Computed values

Q: What does PBEsol on HSE06 geometries give for Mo on Ga's site in β-Ga2O3 (space group C2/m) (charge +2, spin 1/2, on the Ga site with 6 O at a mean 2.00 Å, about Cs symmetry, nucleus: Ga with 6 O at 1.91 to 2.11 Å, 3.14 Å from the atom with the most spin, mean of 2 alike)?
A: The ⁶⁹Ga quadrupolar coupling constant C_Q is 15.1 MHz and the spin-up minus spin-down electron count in the atom's Voronoi cell is 0.016 electrons.

Task: estimate the HSE06 on r²SCAN+rVV10 geometries result for anatase-structured TiO2–ZrO2 ordered as a (100) superlattice (layers alternately 2 and 2 cation planes thick, unstressed cell, SG P2/c) (remark: not checked against measurements).
Answer: calculated VBM–CBM gap 4.35 eV

Task: estimate the DFT-r2SCAN result for ZrO2 (space group Pca21) (polar orthorhombic cell, lattice parameters b < c < a, shear along [001] on (110), other stresses fully relaxed).
Answer: shear stress based on instantaneous area at a shear strain γ of 1.4% 1.19 GPa, shear stress based on instantaneous area at a shear strain γ of 3.5% 2.93 GPa, shear stress based on instantaneous area at a shear strain γ of 5.2% 4.26 GPa, shear stress based on instantaneous area at a shear strain γ of 6.1% 4.83 GPa, shear stress based on instantaneous area at a shear strain γ of 7% 5.32 GPa and shear stress based on instantaneous area at a shear strain γ of 7.9% 5.61 GPa

Task: estimate the RPBE//r²SCAN+rVV10 result for the reaction Ga* + 3 F* + 3 SiBr4(g) → Ga vacancy + GaBr3(g) + 3 SiFBr3(g) at a top Ga atom (originally bonded to 6 F) on sixfold-coordinated site on GaF3(01-12) (2.01 nm² slab cell) (remark: r2SCAN+rVV10 missed its lab check on which materials etch).
Answer: overall reaction energy, normalized per atom removed -0.82 eV

Q: What does rev-vdW-DF2 give for the surface reaction of adsorbed WCl6 with adsorbed H, giving adsorbed WCl5 and HCl, on Si-terminated tetragonal WSi2(112) carrying 7.2 pre-adsorbed H per nm² (slab cell with a surface area of 1.24 nm²) (remark: the layer rearranges into a higher form than its reference, and a lower one may exist)?
A: The stretched W-Cl bond length in the TS geometry (bond breaking) is 3.63 Å, the Cl-H bond length in the transition state (forming bond) is 1.39 Å, the TS imaginary mode frequency with a frozen slab (absolute value) is 81 cm^-1, the Bader charge on the adsorbate in the transition state (net) is -0.76 e and the zero-point energy contribution to the forward activation barrier is -0.07 eV.

Q: What does r²SCAN+rVV10 give for a ferroelectric o-phase (Pca21) HfO2 (001) layer between two grounded W (110) contacts (8 cation planes thick, bcc W strained to fit the film, abrupt single-domain model, polarization counted from cubic fluorite, with 1/2 O removed for each outermost cation at its top interface, polarized away from the top interface, at the interface that the polarization points toward) (remark: not checked against measurements)?
A: The interplanar distance from the film's interfacial cation layer to the nearest electrode plane is 2.55 Å, the buckling of the interfacial electrode plane is 0.35 Å, the total Bader charge in the interface-side half of the electrode slab is -0.21 e/nm², the average Bader charge of the film's outermost O atoms is -1.25 e and the maximum height of the film's O atoms above its outermost cation plane is 0.86 Å.

Task: estimate the r²SCAN+rVV10 result for the band of the C-H stretch of CH bonded to two C and Co (5 modes per cell) at the reacting site after the step CoCp(CO)2 → Co(C5H5)(CO)* + CO* on pristine Rh(111) (1.0 nm² per periodic cell) (remark: the product may have lower forms).
Answer: average length of the stretching bonds 1.081 Å and bond-parallel Cartesian force constant k_∥ between the two bonded atoms 34.0 eV/Å²

Q: What does HSE06 on r²SCAN geometries give for an O atom (bonded to 3 In and 1 Ga; 2.38 Å from the defect) at interstitial H (charge -1; as H on metal; nearest metals In at 1.9 Å, In at 2.0 Å, In at 2.3 Å, Ga at 3.2 Å and In at 3.3 Å) in amorphous InGaO_x (In/Ga = 2/1) (remark: such values missed their lab check; a learned potential made the glass; usually not the lowest form at this charge)?
A: The NQCC C_Q for ¹⁷O is 2.92 MHz.

Task: estimate the DFT-r2SCAN result for an O atom (bonded to 2 In and 2 Ga; 2.54 Å from the defect) at an O vacancy (charge 0; the missing O was bonded to 2 In and 1 Ga; nearest metals In at 1.5 Å, In at 1.8 Å, Ga at 2.2 Å, In at 3.6 Å and Ga at 3.7 Å) in amorphous In-Ga-Zn oxide (In:Ga:Zn = 3:2:1) (remark: not checked against measurements; a learned potential made the glass; the structure isn't a minimum in HSE06; with the core hole its sign may differ).
Answer: O 1s BE shift (initial state only) vs. mean O BE of the defect-free film 0.30 eV and initial-state chemical shift of the O 1s XPS binding energy from the same atom's defect-free value 0.49 eV

Q: What does DFT-HSE06 give for interstitial oxygen near the interface between HfO2 and Ge(001) (1.1 Å into the Ge from interface 1, the upper (001) face of Ge against HfO2, bonded to 2 Ge at charge +2, bonded to 1 Ge + 1 Hf at charge -2) (remark: one site in one model; one charge is only metastable; includes a wider rearrangement of the stack; its rebonding leaves an atom further out short of a bond; not converged with the cell's size; its depth differs with its charge; this method missed its lab check)?
A: The thermodynamic transition level ε(0/-2) relative to the valence band maximum of amorphous HfO2 is 2.95 eV and the energy from the 0/-2 transition level up to the amorphous HfO2 CBM is 2.61 eV.

Task: estimate the RPBE//rev-vdW-DF2 result for the reaction Ru(tmm)(CO)3* → Ru(CH2C(CH)CH2)(CO)3* + H* on Ru(0001) precovered with 7.5 CO per nm² (1.59 nm² cell, tmm: trimethylenemethane) (remark: the reactant is unbound in this method, so this means little).
Answer: activation energy from the adsorbed reactant 0.50 eV

Task: estimate the ωB97M-V//r²SCAN+rVV10 result for the ligand transfer F* + HCl → Cl* + HF, which hands Cl to a top Sc atom (originally bonded to 6 F) on sixfold-coordinated site on ScF3(100) (1.62 nm² slab cell) (remark: not checked against measurements).
Answer: energy of the most stable bound state found, relative to the separated reactants -1.18 eV and reaction energy from the most stable bound state found to the separated products 1.33 eV

Task: estimate the DD-r²SCAN result for the complex formed by S on the C site and N in an interstitial position in 4H-SiC (h configuration on the C sublattice, M(q = +1) = 0 μ_B, M(q = 0) = 1 μ_B, with the q = 0 state metastable) (remark: one charge is never the lowest (negative U); such barriers missed their lab check, and real ones can be far lower).
Answer: classical activation energy for hole capture at charge 0, from the CC diagram 2.30 eV

Q: What does PBEsol + non-self-consistent spin-orbit coupling on rescaled r²SCAN geometries give for a freestanding (112) thin film (t = 1.75 nm) of NbP (space group I41md) (thickness: 16 atomic layers, surfaces: nonequivalent, top termination: Nb, temperature: 300 K, current direction: [1-10]) (remark: not checked against measurements; functionals differ widely on its moments)?
A: The ballistic conductance per unit width for a Fermi level shift of -0.2 eV is 3.81 G₀/nm, the ballistic conductance per unit width for a Fermi level shift of -0.1 eV is 3.64 G₀/nm, the ballistic conductance per unit width for a Fermi level shift of +0.1 eV is 3.79 G₀/nm and the ballistic conductance per unit width for a Fermi level shift of +0.2 eV is 4.36 G₀/nm.

Task: estimate the r²SCAN on HSE06 geometries result for Al on Zr's site next to Al on Zr's site in HfZrO4 (space group Pc) (polar orthorhombic phase, Hf and Zr in alternate (001) planes, charge -1, spin 1/2, about C1 symmetry, nucleus: Al with 5 O at 1.86 to 2.20 Å, part of the defect, 2.74 Å from the atom with the most spin) (remark: this charge is never the stable one; the isotropic part lacks core polarization).
Answer: ²⁷Al Fermi contact coupling A_iso -4.70 MHz and ²⁷Al anisotropic hyperfine constant b (A∥ = a + 2b) 0.54 MHz

Q: What does optB86b-vdW on r²SCAN geometries give for interstitial Ir diffusion in WC (space group P-6m2) (remark: not checked against measurements)?
A: The in-plane migration barrier, (001) plane is 0.69 eV, the upper bound on the barrier to 3D long-range migration, E_m is 3.58 eV and the highest saddle-point energy along the Ir diffusion path relative to bulk Ir is 12.25 eV.

Task: estimate the DFT-r2SCAN result for H in an interstitial position in zinc-blende ZnS (charge +1, C3v symmetry, atom: the defect's H, with 1 S as neighbours).
Answer: maximum eigenvalue of the atom's 3×3 on-site Hessian block (all other atoms frozen) 25.2 eV/Å², on-site force constant along the intermediate principal axis (all other atoms fixed) 0.50 eV/Å², minimum principal value of the onsite force-constant tensor Φ_ii (all other atoms clamped) 0.50 eV/Å² and decrease in harmonic zero-point energy on replacing hydrogen with deuterium 59 meV

Q: What does DFT-r2SCAN give for an In atom (bonded to 5 O; 2.63 Å from the defect) at an O vacancy with one H 2.1 Å away (charge -1; as H on metal; the missing O was bonded to 2 In and 2 Zn; the metals nearest to the vacant site are In at 1.4 Å, Zn at 2.2 Å, Zn at 2.6 Å, Zn at 2.7 Å and In at 2.7 Å) in amorphous In-Ga-Zn-O (In:Ga:Zn = 5:1:6) (remark: such values missed their lab check, which had only other elements; a learned potential made the glass; the structure isn't a minimum in HSE06; it may ionize in a larger cell; metals trap two of the electrons, and in HSE06 such forms are almost never as stable as charge +1)?
A: The nuclear quadrupole interaction constant C_Q(¹¹⁵In) is -224 MHz and the asymmetry parameter of the nuclear quadrupole interaction is 0.78.

Task: estimate the DFT-HSE06 result for Hf on Al's site next to a vacancy of O in α-Al2O3 (space group R-3c) (charge 0, spin 1/2, about C1 symmetry, nucleus: O with 3 Al at 1.83 to 1.96 Å and 1 Hf at 2.14 Å, 2.14 Å from the atom with the most spin).
Answer: p-projected spin magnetization within the atom's PAW sphere 0.019 electrons

Task: estimate the optB88-vdW on rev-vdW-DF2 geometries result for an ordered monolayer of the carboxylic acid C11H5F17O2 (R-COOH → RCOO* + ½ H2, R = 1H,1H,2H,2H-perfluorodecyl) on bare Ti(0001) (2.69 molecules per nm², 1 per cell) (remark: not checked against measurements; r2SCAN+rVV10's magnetism here may be an artefact; noisy by about 0.05 eV).
Answer: work function of the bare surface 4.58 eV

Task: estimate the r²SCAN with semicore states result for an O atom (bonded to 3 In and 1 Ga at 2.06 to 2.22 Å) in amorphous InGaO_x (In/Ga = 3/1) (defect-free quenched configuration #6) (remark: such values missed their lab check; a learned potential made the glass).
Answer: NQCC C_Q for ¹⁷O 1.80 MHz

Task: estimate the DFT-HSE06 result for the complex formed by Al on the Si site and C on the Si site in low quartz (SiO2) (global-minimum configuration found for each charge state) (remark: the supercell may bias an open shell's anisotropy; not checked against measurements).
Answer: biaxial strain coefficient of the formation energy, (001) plane, tensile strain positive, charge state q = 0 -13 meV/%, minimum ∂E_form/∂ε over orientations, uniaxial tension along [100] with lateral relaxation, charge state 0 -26 meV/% and strain sensitivity of the defect formation energy under [100] uniaxial tensile stress, signed maximum over orientations (q = 0) 29 meV/%

Task: estimate the binary-encounter-Bethe (BEB) theory on G0W0 levels//ωB97X-D3(BJ) result for gaseous Ti(NEt2) (name: (diethylamido)titanium) (remark: not checked against measurements; a ground state's spin is unsure).
Answer: rate coefficient for ionization by electron impact (Maxwell–Boltzmann distribution, k_BT_e = 2 eV) 2.5e-15 m³/s, rate coefficient for ionization by electron impact (Maxwell–Boltzmann distribution, k_BT_e = 3 eV) 1.1e-14 m³/s, rate coefficient for ionization by electron impact (Maxwell–Boltzmann distribution, k_BT_e = 5 eV) 4.5e-14 m³/s and rate coefficient for ionization by electron impact (Maxwell–Boltzmann distribution, k_BT_e = 10 eV) 1.7e-13 m³/s

Q: What does DFT-r2SCAN give for an In atom (with a share of the trapped electrons; neighbours O at 2.10, 2.14 and 2.41 Å; nearest metal Zn at 2.80 Å; 1.52 Å from the defect) at an O vacancy (charge 0; the missing O was bonded to 3 In and 2 Zn; nearest metals In at 1.5 Å, In at 2.3 Å, In at 2.4 Å, Zn at 2.4 Å and Zn at 2.5 Å) in amorphous In-Ga-Zn-O (In:Ga:Zn = 4:1:1) (remark: not checked against measurements; a learned potential made the glass; with the core hole its sign may differ)?
A: The In 1s BE shift (initial state only) vs. mean In BE of the defect-free film is 0.75 eV and the initial-state chemical shift of the In 1s XPS binding energy from the same atom's defect-free value is 0.76 eV.